formula; symmetry; theory; theoretical band gap [eV]
Br6Ga2Pb; R3, no. 146; HSEsol; 3.33